Calculated properties

| Crystal | Space group | Functional | Remark | Result |
|---|---|---|---|---|
| Nb<sub>5</sub>Se<sub>2</sub>S<sub>2</sub> | C2/m, No. 12 | DFT-r2SCAN | - | degree of elongation of the equilibrium particle shape 1.47; particle flatness (Wulff model) 1.057; fraction of the Wulff shape covered by the predominant {hkl} family 23 %; ⟨γ⟩_Wulff 0.93 J/m2; formation energy at a particle size of 5 nm -0.776 eV per atom; equilibrium morphology sphericity 0.90 |
| Y<sub>2</sub>W<sub>2</sub>O<sub>7</sub> | R3m, No. 160 | DFT-r2SCAN | - | degree of elongation of the equilibrium particle shape 1; particle flatness (Wulff model) 1.25 |
| kappa-phase Hf<sub>9</sub>Mo<sub>4</sub>Fe | - | DFT-r2SCAN | - | degree of elongation of the equilibrium particle shape 1; particle flatness (Wulff model) 1.01; ⟨γ⟩_Wulff 2.226 J/m2; formation energy at a particle size of 5 nm 0.251 eV per atom |
| CaGe(PO4)2 | C2/c | DFT-r2SCAN | - | degree of elongation of the equilibrium particle shape 1.08; particle flatness (Wulff model) 1.52; fraction of the Wulff shape covered by the predominant {hkl} family 54 %; ⟨γ⟩_Wulff 0.76 J/m2; formation energy at a particle size of 5 nm -2.443 eV per atom; equilibrium morphology sphericity 0.82 |
| Sc<sub>3</sub>Hf<sub>2</sub>N<sub>4</sub> | C2/m, No. 12 | DFT-r2SCAN | - | degree of elongation of the equilibrium particle shape 1.12; particle flatness (Wulff model) 1.01; fraction of the Wulff shape covered by the predominant {hkl} family 66 %; ⟨γ⟩_Wulff 1.54 J/m2; formation energy at a particle size of 5 nm -1.687 eV per atom; equilibrium morphology sphericity 0.81 |
| Sc<sub>3</sub>SbTe<sub>2</sub> | Immm, No. 71 | DFT-r2SCAN | - | degree of elongation of the equilibrium particle shape 1; particle flatness (Wulff model) 1.002; ⟨γ⟩_Wulff 0.44 J/m2; formation energy at a particle size of 5 nm -1.148 eV per atom; equilibrium morphology sphericity 0.81 |
| Sr5In2Bi6 | Pbam | r2SCAN+rVV10 | - | degree of elongation of the equilibrium particle shape 1.1; particle flatness (Wulff model) 1.3; fraction of the Wulff shape covered by the predominant {hkl} family 35 %; ⟨γ⟩_Wulff 0.604 J/m2; formation energy at a particle size of 5 nm -0.687 eV per atom; equilibrium morphology sphericity 0.93 |
| Tb3B2N4 | Immm | DFT-r2SCAN | - | degree of elongation of the equilibrium particle shape 1.28; particle flatness (Wulff model) 1.123; fraction of the Wulff shape covered by the predominant {hkl} family 30 %; ⟨γ⟩_Wulff 1.65 J/m2; formation energy at a particle size of 5 nm -1.478 eV per atom; equilibrium morphology sphericity 0.92 |
| MoNi<sub>3</sub> | Pmmn, No. 59 | DFT-r2SCAN | - | degree of elongation of the equilibrium particle shape 1.02; particle flatness (Wulff model) 1.05; ⟨γ⟩_Wulff 2.64 J/m2; formation energy at a particle size of 5 nm 0.188 eV per atom; equilibrium morphology sphericity 0.95 |
| La<sub>2</sub>Pt<sub>3</sub>CuSi<sub>4</sub> | P-4m2, No. 115 | DFT-r2SCAN | - | degree of elongation of the equilibrium particle shape 1; particle flatness (Wulff model) 1.013; fraction of the Wulff shape covered by the predominant {hkl} family 39 %; ⟨γ⟩_Wulff 1.35 J/m2; formation energy at a particle size of 5 nm -0.869 eV per atom; equilibrium morphology sphericity 0.95 |
| GaAl<sub>8</sub> | I4/mmm, No. 139 | DFT-r2SCAN | - | degree of elongation of the equilibrium particle shape 1.01; particle flatness (Wulff model) 1; fraction of the Wulff shape covered by the predominant {hkl} family 56 %; ⟨γ⟩_Wulff 0.92 J/m2; formation energy at a particle size of 5 nm 0.142 eV per atom; equilibrium morphology sphericity 0.95 |
| Sb2S | P-3m1 | r2SCAN+D4 | - | degree of elongation of the equilibrium particle shape 1; particle flatness (Wulff model) 2.23; fraction of the Wulff shape covered by the predominant {hkl} family 46 %; ⟨γ⟩_Wulff 0.31 J/m2; formation energy at a particle size of 5 nm -0.029 eV per atom; equilibrium morphology sphericity 0.84 |
| HfSiS | P4/nmm, No. 129 | r2SCAN+rVV10 | - | degree of elongation of the equilibrium particle shape 1; particle flatness (Wulff model) 2.54; fraction of the Wulff shape covered by the predominant {hkl} family 53 %; ⟨γ⟩_Wulff 1.106 J/m2; formation energy at a particle size of 5 nm -1.131 eV per atom; equilibrium morphology sphericity 0.80 |
| NaCeFe<sub>4</sub>As<sub>4</sub> | Cmmm, No. 65 | DFT-r2SCAN | - | degree of elongation of the equilibrium particle shape 1.05; particle flatness (Wulff model) 1.499; ⟨γ⟩_Wulff 0.67 J/m2; formation energy at a particle size of 5 nm -0.392 eV per atom |
| Sr2WO5 | Pnma | r2SCAN+rVV10 | - | degree of elongation of the equilibrium particle shape 1.3; particle flatness (Wulff model) 1.02; fraction of the Wulff shape covered by the predominant {hkl} family 42 %; ⟨γ⟩_Wulff 0.95 J/m2; formation energy at a particle size of 5 nm -2.911 eV per atom; equilibrium morphology sphericity 0.919 |
| ScBr | R-3m | r2SCAN+rVV10 | - | degree of elongation of the equilibrium particle shape 1; particle flatness (Wulff model) 3.62; fraction of the Wulff shape covered by the predominant {hkl} family 66 %; ⟨γ⟩_Wulff 0.26 J/m2; formation energy at a particle size of 5 nm -1.254 eV per atom; equilibrium morphology sphericity 0.67 |
| NbAs | P-6m2, No. 187 | DFT-r2SCAN | with most of the surface rearranged | degree of elongation of the equilibrium particle shape 1.3; particle flatness (Wulff model) 1; fraction of the Wulff shape covered by the predominant {hkl} family 57 %; ⟨γ⟩_Wulff 1.863 J/m2; formation energy at a particle size of 5 nm -0.528 eV per atom; equilibrium morphology sphericity 0.95 |
| Cu<sub>3</sub>VS<sub>4</sub> | I-42m, No. 121 | r2SCAN+rVV10 | with most of the surface rearranged | degree of elongation of the equilibrium particle shape 1; particle flatness (Wulff model) 1.25; fraction of the Wulff shape covered by the predominant {hkl} family 65 %; ⟨γ⟩_Wulff 0.54 J/m2; formation energy at a particle size of 5 nm -0.543 eV per atom; equilibrium morphology sphericity 0.90 |
| Zr<sub>2</sub>O | P-31m, No. 162 | DFT-r2SCAN | - | degree of elongation of the equilibrium particle shape 1; particle flatness (Wulff model) 1.04; fraction of the Wulff shape covered by the predominant {hkl} family 41 %; ⟨γ⟩_Wulff 1.78 J/m2; formation energy at a particle size of 5 nm -1.761 eV per atom; equilibrium morphology sphericity 0.94 |
| ZrGe<sub>2</sub>O<sub>6</sub> | P-31m, No. 162 | DFT-r2SCAN | - | degree of elongation of the equilibrium particle shape 1; particle flatness (Wulff model) 1.09; fraction of the Wulff shape covered by the predominant {hkl} family 69 %; ⟨γ⟩_Wulff 1.30 J/m2; formation energy at a particle size of 5 nm -2.326 eV per atom; equilibrium morphology sphericity 0.94 |
| HfVAs | Pnma | DFT-r2SCAN | - | degree of elongation of the equilibrium particle shape 1.07; particle flatness (Wulff model) 1.01; fraction of the Wulff shape covered by the predominant {hkl} family 33 %; ⟨γ⟩_Wulff 1.836 J/m2; formation energy at a particle size of 5 nm -0.649 eV per atom; equilibrium morphology sphericity 0.94 |
| RbGe<sub>3</sub>As<sub>3</sub> | Pnma, No. 62 | r2SCAN+rVV10 | - | degree of elongation of the equilibrium particle shape 1.019; particle flatness (Wulff model) 1.68; fraction of the Wulff shape covered by the predominant {hkl} family 29 %; ⟨γ⟩_Wulff 0.53 J/m2; formation energy at a particle size of 5 nm -0.141 eV per atom; equilibrium morphology sphericity 0.89 |
| Y2Ni4GaGe3 | P-4m2 | r2SCAN+rVV10 | - | degree of elongation of the equilibrium particle shape 1.02; particle flatness (Wulff model) 1; fraction of the Wulff shape covered by the predominant {hkl} family 41 %; ⟨γ⟩_Wulff 1.74 J/m2; formation energy at a particle size of 5 nm -0.519 eV per atom; equilibrium morphology sphericity 0.95 |
| Ti4GaC2 | Cmcm | DFT-r2SCAN | - | degree of elongation of the equilibrium particle shape 1.02; particle flatness (Wulff model) 1.052; fraction of the Wulff shape covered by the predominant {hkl} family 50 %; ⟨γ⟩_Wulff 2.15 J/m2; formation energy at a particle size of 5 nm -0.571 eV per atom; equilibrium morphology sphericity 0.89 |